r²SCAN+rVV10//rev-vdW-DF2 gives the reaction MoO2Cl2* → MoOCl2* + O* on Mo(110) precovered with 10.7 O per nm² (1.12 nm² cell) (remark: the same calculation in rev-vdW-DF2 missed its lab check on clean surfaces' barriers; the layer has a lower arrangement that the search missed; the barrier may be far too high, as the path may not begin at the reactant's lowest pose; the layer rearranges into a higher form than its reference, and a lower one may exist) an ETS relative to the gas-phase reactant of -2.52 eV and a transition-state destabilisation relative to the clean surface, both energies referenced to the gas (positive = less stable) of 2.69 eV.

RPBE//rev-vdW-DF2 gives the reaction Ru(PhEt)(chd)* → Ru(cyclo[C(CHCH3)CHCHCHCHCH])(chd)* + H* on Ru(0001) precovered with 5.0 H per nm² (1.59 nm² cell, PhEt: ethylbenzene, chd: 1,3-cyclohexadiene) (remark: the search may have missed a lower arrangement of the layer; any barrier to entering the layer is left out) an ETS relative to the gas-phase reactant of 0.98 eV.

r²SCAN+rVV10//rev-vdW-DF2 gives the reaction Ir(MeCp)(cod)* → Ir(cyclo[CCH2CH2CHCHCH2CH2CH])(MeCp)* + H* on Ir(111) precovered with 5.6 NH per nm² (1.61 nm² cell, cod: 1,5-cyclooctadiene) (remark: the same calculation in rev-vdW-DF2 missed its lab check on clean surfaces' barriers; the layer has a lower arrangement that the search missed; the search may have missed a lower arrangement of the layer; any barrier to entering the layer is left out) an ETS relative to the gas-phase reactant of -0.35 eV.

rev-vdW-DF2 gives the reaction Rh(EtCp)(chd)* → Rh(cyclo[C(CHCH3)CHCHCHCH])(chd)* + H* on Rh(111) precovered with 10.2 H per nm² (1.57 nm² cell, chd: 1,3-cyclohexadiene) (remark: this method missed its lab check on clean surfaces' barriers; any barrier to entering the layer is left out) an ETS relative to the gas-phase reactant of -0.93 eV.

optB88-vdW//rev-vdW-DF2 gives the reaction Al(CH3)3* → Al(CH3)2* + CH3* on Al-terminated θ-CuAl2(001) precovered with 2.2 hfac per nm² (1.83 nm² cell, hfac: hexafluoroacetylacetonate) (remark: the same calculation in rev-vdW-DF2 missed its lab check on clean surfaces' barriers; the surface itself rearranges; counts from the reactant's rearranged layer; the search may have missed a lower arrangement of the layer) an ETS relative to the gas-phase reactant of -0.25 eV.

RPBE//rev-vdW-DF2 gives the reaction SiH2I2* → SiHI2* + H* on Si-terminated tetragonal MoSi2(112) precovered with 12.1 O per nm² (1.24 nm² cell) (remark: the layer has a lower arrangement that the search missed; the surface itself rearranges; may include a further rebuilding of the surface) an ETS relative to the gas-phase reactant of 1.68 eV.

optB88-vdW//rev-vdW-DF2 gives the reaction HCN* → CH* + N* on Si/Ti-terminated C54-TiSi2(131) (axes a < b < c) (remark: the same calculation in rev-vdW-DF2 missed its lab check) an ETS relative to the gas-phase reactant of -1.42 eV.

RPBE//rev-vdW-DF2 predicts that splitting of chemisorbed SiBr₃CH₃ into adsorbed SiBr₂CH₃ and a bromine adatom on Si-terminated NbSi₂(101̄2) (remark: the surface itself rearranges) has an ETS relative to the gas-phase reactant of 0.93 eV.

RPBE//rev-vdW-DF2 predicts that the reaction SiF4* → SiF3* + F* on Si-terminated PtSi(011) (axes b < a < c) has an ETS relative to the gas-phase reactant of 1.15 eV.

r²SCAN+rVV10//rev-vdW-DF2 gives AlH₂(N(CH₃)₂)(a) → AlH₂(a) + N(CH₃)₂(a) on mixed Al/Ir-terminated IrAl (110) (remark: the same calculation in rev-vdW-DF2 missed its lab check) an ETS relative to the gas-phase reactant of -3.19 eV.

RPBE//rev-vdW-DF2 gives the surface dissociation step SiH₂F₂* + * → SiHF₂* + H* on Ni/Si-terminated NiSi(111) an ETS relative to the gas-phase reactant of 0.46 eV.

RPBE//rev-vdW-DF2 gives the reaction cyclo[CH2CH2CH2CHCH]* → cyclo[CH2CH2CHCHCH]* + H* on Al-terminated γ-TiAl(110) an ETS relative to the gas-phase reactant of 1.53 eV.